{"compound": "the reaction cyclo[CCHCHCHCH]* → cyclo[CCCHCHCH]* + H* on Al/Co-terminated CoAl(110)", "method": "harmonic transition-state theory on rev-vdW-DF2", "remark": "this method missed its lab check on barriers", "log10 of the forward rate constant in s⁻¹ at 200 °C": 9.9, "log10 of the forward rate constant in s⁻¹ at 300 °C": 10.5, "log10 of the forward rate constant in s⁻¹ at 400 °C": 10.9, "log10 kb (s⁻¹ per site, unit coverages) at 300 °C": 5.1}
{"compound": "wet-chemical oxidation of the silicon–germanium bond in Si(GeH3)2F–GeH3 (SiGe cluster model) by aqueous peracetic acid", "system": "microsolvated by 3 additional H2O, c(etchant) = 1 mol/L, oxidation in multiple steps", "method": "ωB97M-V/SMD//B3LYP-D4", "remark": "this method missed its lab check", "electronic energy ΔE of the prereaction complex referenced to the free reactants [kJ mol⁻¹]": -36.9, "electronic energy of the first transition state (Si–O bond formation with hydrogen transfer) with respect to the isolated reactants [kJ mol⁻¹]": -12.8, "electronic energy of the intermediate adduct with respect to the isolated reactants [kJ mol⁻¹]": -13.1, "electronic energy of the second transition state relative to the separated reactants (Ge-O forms, Si-Ge breaks, O-O breaks and 2 H transfers) [kJ/mol]": 24.0, "ΔEel(separated reactants → product complex) [kJ mol⁻¹]": -500.6}